Computed values

According to DFT-r2SCAN, RuBaF6 in R-3 has an enthalpy of formation of -2.92 eV per atom.
At the r2SCAN+rVV10 level, Ti2AsF in Pc (remark: the magnetic order is undecided) shows a magnetic moment per atom of 0.08 μ_B/atom.
At the DFT-r2SCAN level, Ge3WN4 in P63/mmc shows an enthalpy of formation of -0.16 eV per atom.
According to DFT-PBEsol, Hf3Ti2Co2Pd13 in P4/mmm (remark: the magnetic order is undecided) has a magnetic moment per atom of 0.00 μ_B/atom.
According to r2SCAN+rVV10, AlAg3P2 in P1 has a volume per atom of 18.6 Å3/atom.
According to DFT-r2SCAN, Ta2NdRbO6 in P-62c has a volume per atom of 13.6 Å3/atom.
According to r2SCAN+rVV10, MgNiGe3As4 in P-1 has a volume per atom of 21.0 Å3/atom.
According to DFT-r2SCAN, WSr2O4S in P2/c has a calculated E_g^dir of 1.67 eV.
At the DFT-r2SCAN level, Ti2ReIr in P4/mmm shows an enthalpy of formation of -0.82 eV per atom.
At the DFT-r2SCAN level, Cu2Sb-type MnAlGe in P4/nmm shows a shear modulus of 72 GPa and an E of 177 GPa.
According to r2SCAN+rVV10, BaZrSe3 (barium zirconium selenide) in Pnma has an enthalpy of formation of -1.94 eV per atom.
According to PBEsol+DMFT at 600 K with a fixed double counting, paramagnetic, Ti4Fe4La8SiAs3N12 in P4mm (double counting: fixed, bands: pbesol, kelvin: 600) has a DMFT spectral gap in the paramagnetic state of 0.0 eV, a m*/m_DFT from DMFT of 2.54, a DMFT Sommerfeld coefficient per mole of formula units of 76.1 mJ/(mol K²), a largest long-lived local moment along one axis in paramagnetic DMFT of 1.23 μB and a maximum root-mean-square z component of the instantaneous local moment in DMFT of 2.13 μB.